ZrSnPtS6 (P-31c) | rev-vdW-DF2 | formation energy per atom -0.8 eV atom⁻¹
Pt1 S6 Se2 Sn3 (C2, monoclinic) | r²SCAN (remark: doubtful) | CBM effective mass 0.44 m_e
Rh5Al3 (Cmmm), +0.5% biaxial strain in the (001) plane | AM05 | DOS within ~0.2 eV of E_F 0.676 states/eV per atom
MoWCo4Ni2 (Cmmm), -2.4% biaxial strain in the (010) plane | MACE-MPA-0 (machine-learned potential) | strain energy 22.20 meV per atom | mean in-plane stress (negative in compression) -13.42 GPa
C5H7F2N5 (Pnma, orthorhombic) | SevenNet-0+D3(BJ) (machine-learned potential) | V/N 9 Å3/atom
Ta (Fd-3m, cubic) | GGA-PBEsol | bulk modulus B 209 GPa; vs expt.: Ta (bcc, Im-3m): bulk modulus = 191 GPa
Cr2 Ta5 V1 (I4/mmm, tetragonal), biaxially strained by +3% in the (110) plane | HSEsol | V/N 16 Å3/atom
Li1 Mn1 Ru2 (R-3m, rhombohedral), pressure: 6 GPa | TASK | DOS within ~0.4 eV of E_F 0.898 states/eV per atom | largest atomic spin magnetic moment 2.899 μB
Ba1 O5 Pb1 Zr1 (C2/c, monoclinic) | HLE17 | median photon energy hν for optical transitions 6.150 eV
Ir1 V7 (I4/mmm, tetragonal) | r²SCAN | bulk modulus B 225 GPa
ZrCo2Sb (P63/mmc) | r2SCAN+rVV10 | DOS within ~0.2 eV of E_F 0.844 states/eV per atom
Au2 Mo1 O4 (Fd-3m, cubic) | GGA-PBEsol | lowest optical-branch frequency at the BZ center (negative for an imaginary mode) -224.2 cm-1